DFT results

ReMoS₂Se₂ in Pm, +2.4% equibiaxial strain in (001); DFT (PBE); theoretical energy gap 0.00 eV
SrCrGe2O7 in Cmcm; r2SCAN meta-GGA; net spin moment 0.18 μ_B/atom
Bi2RuAlO6 in R-3; DFT (PBEsol); mass per unit volume 9.295 g/cm^3; mean NN distance 2.020 angstrom; a-axis length 5.590 angstrom; c 12.71 angstrom; ⟨d⟩ from the Al site to its 6 NNs 1.912 angstrom
Fe₃ReGe₈ in C222; DFT-LDA; average volume per atom 14.0 Å3/atom
Sn2SiGe3 in Imm2; DFT-LDA; density of states N(E) averaged over approximately E_F ± 0.2 eV 0.030 states/eV per atom
NbMoSSe3 in P3m1; PBE+D3(BJ); c-axis resistivity–mean free path product 224.3 10⁻¹⁶ Ω m²
Al₂GaScN₄ in P3m1; GW (G0W0@PBEsol); theoretical E_g^dir 4.471 eV
Al3PAs2 in Imm2, at 3 GPa; B3LYP; theoretical E_g^dir 3.039 eV
SiMo4Ge7 in Pm; r2SCAN meta-GGA; density of states N(E) averaged over approximately E_F ± 0.4 eV 0.119 states/eV per atom
Mo₃WN₄ in P-6m2, strained +3.6% in shear between [11-20] and [1-100]; DFT (PBEsol); density of states N(E) averaged over approximately E_F ± 0.2 eV 0.362 states/eV per atom; strain energy per atom 8.760 meV per atom; shear stress 7.888 GPa
B20 MnSi in P213; r2SCAN meta-GGA (remark: doubtful: the run may have ended in a false, metastable or unconverged electronic or spin state); net spin moment 0.94 μ_B/atom; vs observed: saturation moment per atom = 0.2 μB (magnetization measurement)
Ca3Ag3P2As in P-6, -3% uniaxial strain along [1-100]; PET-OMat-S (machine-learned potential); strain energy per atom 5.602 meV per atom; uniaxial stress (+ tensile, − compressive) -2.956 GPa
Fe₄LaP₁₂ in Im-3, ε_[111] = -2.4%, uniaxial; PET-OMAD-S (machine-learned potential); strain energy per atom 6.980 meV per atom; uniaxial stress (+ tensile, − compressive) -6.933 GPa
tetragonal LaC2 in I4/mmm; PET-OMat-S (machine-learned potential); lowest q = 0 optical phonon frequency ν_opt (minus sign if imaginary) 262.2 cm^-1
AlTiY₂O₆ in P4/mmm; DFT (PBEsol); net spin moment 0.04 μ_B/atom
NiFeB₂ in Imma; DFT-LDA (remark: doubtful: it includes the strain energy of another functional's geometry); energy relative to the I-4m2 ordering -11.50 meV per atom
InB₂N₂Sb in P3m1; DFT-LDA; density of states N(E) averaged over approximately E_F ± 0.2 eV 0.127 states/eV per atom
TiN; MS2; density of states N(E) averaged over approximately E_F ± 0.2 eV 0.406 states/eV per atom; ⟨v_F⟩ 7.386 10⁵ m/s
GaInSb₂ in P3m1; DFT (PBE); mass per unit volume 5.343 g/cm^3; mean NN distance 2.745 angstrom; a-axis length 4.531 angstrom; c 7.482 angstrom; ⟨d⟩ from the Sb site to its 4 NNs 2.786 angstrom
Ge₂SSe₃ in P3m1; r2SCAN+D3(BJ)+SOC (remark: doubtful: it includes the strain energy of another functional's geometry); ΔE_f -0.20 eV atom⁻¹
CoSbS in P213, -0.5% uniaxial strain along [001]; DFT (PBE); mass per unit volume 7.106 g/cm^3; mean NN distance 2.387 angstrom; shortest Sb–X distance (X in the first shell) 2.519 angstrom; maximum first-shell bond length around antimony 2.539 angstrom; mean transverse strain ε_trans 0.080 %; vs observed: CoSbS (ullmannite type, P213): density = 7.08 g/cm³ (298 K, high-pressure modification, X-ray density)
NiLiBO₃ in Cc; PBE+U; largest atomic spin magnetic moment 1.800 Bohr magnetons
CrZrN₂ in P4/mmm; DFT (PBEsol); average volume per atom 10.5 Å3/atom
ε-Ti2N in P42/mnm, -1% biaxial strain in the (001) plane; PET-OMat-S (machine-learned potential); strain energy per atom 3.697 meV per atom; mean in-plane stress (negative in compression) -4.841 GPa